First-principles data

## CeSeF (P63/mmc)
SevenNet-l3i5 (machine-learned potential) results
remark: without LO-TO splitting
maximum zone-center phonon frequency (no LO-TO splitting): 286 1/cm

## Au5Zn4Sn (P4/mmm)
vdW-DF3-opt2 results
remark: doubtful
D(E) averaged from about 0.2 eV below to about 0.2 eV above E_F: 0.283 states/eV per atom

## Sb2O3 (Pccn)
MACE-MPA-0 (machine-learned potential) results
remark: doubtful: it includes the strain energy of another functional's geometry
E_form: -1.48 eV/atom
experiment: formation enthalpy -165.4 kcal/mol (I, orthorhombic, 298 K)

## IrAgPtNiAl4 (Pmmm)
rMS-RPBEl results
remark: doubtful: it includes the strain energy of another functional's geometry
E_form: -0.67 eV/atom

## Li4Ba2SrCaP4 (C2/m)
N12-SX results
calculated energy band gap: 1.52 eV

## V4ZnAlC2 (P-6m2), +2% uniaxial strain along [1-100]
r²SCAN+D3(BJ) results
mean atomic volume: 11.8 Å³ per atom

## Sr2CuO2ClBr (I4mm)
r²SCAN results
mean atomic volume: 18.9 Å³ per atom

## C8H4N2Se2 (P21/c)
r²SCAN+D3(BJ) results
remark: doubtful
m_e*: 3.99 m₀

## Sr2Ag2PSb (P-6m2), at 0.5 gigapascals
MACE-MPA-0 (machine-learned potential) results
mean atomic volume: 25.9 Å³ per atom

## AlIn2Se3 (P1), uniaxial ε_[010] = +3.6%, ε_⊥ = 0
HSE06+D3 results
calculated energy band gap: 1.51 eV

## WMoO6, sheet, +1% biaxial strain in its plane
GGA-PBEsol results
calculated E_g^dir: 2.276 eV

## ordered Zr0.75Ti0.25O2 (P-43m), at 2.5 gigapascals
r²SCAN+rVV10 results
remark: doubtful
hole conductivity effective mass (directional harmonic mean): 2.323 m₀